Compound; Symmetry; Functional; Remark; Relative energy E_rel (reference: P42/mnm ordering) [meV atom⁻¹]
MgSb2O6; Cmmm; PBE+D3(BJ); doubtful: it includes the strain energy of another functional's geometry; 65.08
MgNb2O6; Cmmm; optB88-vdW; doubtful: it includes the strain energy of another functional's geometry; 32.72
VCr2O6; P-421m; r2SCAN; doubtful: it includes the strain energy of another functional's geometry; -3.896
Al2TeO6; Cmmm; PBEsol+D3; doubtful: it includes the strain energy of another functional's geometry; 80.46